RPBE//rev-vdW-DF2 predicts that *CH4 → *CH3 + *H on theta-CuAl2(001) (Al-terminated) has an activation energy from the adsorbed reactant of 1.61 eV and a transition-state energy relative to the gas-phase reactant of 1.65 eV.
RPBE//rev-vdW-DF2 predicts that the reaction CH3CHCH2* → CH2CHCH2* + H* on Si-terminated MnP-type RhSi(011) (axes b < a < c) has an activation energy from the adsorbed reactant of 0.74 eV and a transition-state energy relative to the gas-phase reactant of 0.49 eV.
RPBE//rev-vdW-DF2 gives the reaction Ni(CH2CHCH2)(Cp)* → Ni(CH2CHCH2)* + (Cp)* on Al/Ni-terminated NiAl(110) precovered with 2.1 CH2CHCH2 per nm² (in-plane cell area 0.94 nm²) (remark: a lower path may have been missed; DFT didn't follow the whole path; the reactant is unbound in this method, so this means little) an activation energy from the adsorbed reactant of 1.49 eV.
RPBE//rev-vdW-DF2 predicts that MoH2* → MoH* + H* on the Mo/N-terminated β-Mo2N(001) surface has an activation energy from the adsorbed reactant of 0.75 eV.